monoclinic Nb$_{2}$SnTe$_{6}$ [C2/m, no. 12] | r²SCAN+rVV10 | average volume per atom: 29.0 Å3/atom
Ag4CuNiSn2 [Pm], +0.5% uniaxial strain along [100] | r2SCAN | average volume per atom: 17.1 Å3/atom
monoclinic CoCu$_{6}$ [C2/m, no. 12] | EAM (force field) | average volume per atom: 11.7 Å3/atom
orthorhombic P$_{4}$N$_{6}$O [Pnnm, no. 58] | r²SCAN+D4 | average volume per atom: 12.9 Å3/atom